Simulation summary

optB88-vdW//rev-vdW-DF2 run on N(CH3)2 elimination from surface Al(N(CH3)2)3 leaving Al(N(CH3)2)2* and adsorbed N(CH3)2 on Al-terminated Ni2Al3(10-11) (remark: the same calculation in rev-vdW-DF2 missed its lab check) finished: activation barrier from the adsorbed reactant = 0.94 eV, energy of the transition state relative to the gas-phase reactant = -2.33 eV
r2SCAN+rVV10//rev-vdW-DF2 run on reaction Rh(MeCp)(chd)* → Rh(chd)* + (MeCp)* on Rh(111) precovered with 1.3 (MeCp) per nm², 1.57 nm² cell, chd: 1,3-cyclohexadiene (remark: the same calculation in rev-vdW-DF2 missed its lab check on clean surfaces' barriers; the saddle is mainly another motion than the bond's breaking; the slab's lower magnetic state isn't used) finished: activation barrier from the adsorbed reactant = 0.56 eV
RPBE//rev-vdW-DF2 run on the reaction CH3CH2I* → CH3CHI* + H* on Ir(111) precovered with 2.9 CH2CHCH2 per nm², 1.03 nm² cell (remark: the layer rearranges into a higher form than its reference, and a lower one may exist; the reactant is unbound in this method, so this means little) finished: activation barrier from the adsorbed reactant = 1.37 eV
rev-vdW-DF2 run on reaction ScCp3* → ScCp2* + (Cp)* on Al/Sc-terminated Al3Sc(111) precovered with 6.9 H per nm², surface cell area 2.03 nm² (remark: this method missed its lab check on clean surfaces' barriers; the surface itself rearranges; the search may have missed a lower arrangement of the layer; only an estimate, as no saddle converged) finished: activation barrier from the adsorbed reactant = 0.19 eV
r2SCAN+rVV10//rev-vdW-DF2 run on surface reaction CH3OH* → CH3O* + H* over Ru(10-15) at a chd coverage of 1.2 per nm², 1.69 nm² cell, chd: 1,3-cyclohexadiene (remark: the same calculation in rev-vdW-DF2 missed its lab check on clean surfaces' barriers) finished: activation barrier from the adsorbed reactant = 0.59 eV, reverse activation barrier from the separately adsorbed products = 1.58 eV
r2SCAN+rVV10//rev-vdW-DF2 run on the reaction W(CH2)(CH3)5* → W(CH3)5* + CH2* on W(110) (remark: the same calculation in rev-vdW-DF2 missed its lab check) finished: activation barrier from the adsorbed reactant = 0.09 eV
rev-vdW-DF2 run on CHC* → C2* + H*, Al/Cu-terminated θ-CuAl2(101) (remark: this method missed its lab check; the surface itself rearranges) finished: activation barrier from the adsorbed reactant = 1.42 eV
RPBE//rev-vdW-DF2 run on the reaction Si2H6* → 2 SiH3* on Si-terminated IrSi(011) (axes b < a < c) precovered with 7.6 Si per nm², 1.57 nm² cell (remark: the reactant is unbound in this method, so this means little) finished: activation barrier from the adsorbed reactant = 0.74 eV
optB88-vdW//rev-vdW-DF2 run on chlorine loss from adsorbed SiHCl3 (SiHCl3* → SiHCl2* + Cl*) on the Ni/Si-terminated NiSi(010) slab with bulk axes b < a < c (remark: the same calculation in rev-vdW-DF2 missed its lab check) finished: activation barrier from the adsorbed reactant = 0.25 eV, energy of the transition state relative to the gas-phase reactant = -0.73 eV
r2SCAN+rVV10//rev-vdW-DF2 run on AlCpCl2(ads) → AlCpCl(ads) + Cl(ads) on Al/Co-terminated CoAl (110) (remark: the same calculation in rev-vdW-DF2 missed its lab check; an adsorbate's ring lies on the surface, and has nearly left its metal; the slab's lower magnetic state isn't used) finished: activation barrier from the adsorbed reactant = 0.06 eV
r2SCAN+rVV10//rev-vdW-DF2 run on surface reaction Pt(CH3)2(CO)_ads → Pt(CH3)(CO)_ads + CH3_ads over Pt(111) (remark: the same calculation in rev-vdW-DF2 missed its lab check) finished: activation barrier from the adsorbed reactant = 0.47 eV
RPBE//rev-vdW-DF2 run on SiH3CH3* → SiH2CH3* + H* step on Si-terminated t-MoSi2(112) at a N(CH3)2 precoverage of 4.0 nm⁻², surface cell area 1.24 nm² (remark: the barrier may be too high, as the path starts above the reactants' lowest state; the saddle has no imaginary mode on a rigid slab; the barrier may be too low, as DFT didn't follow the whole path; the reactant is unbound in this method, so this means little) finished: activation barrier from the adsorbed reactant = 1.84 eV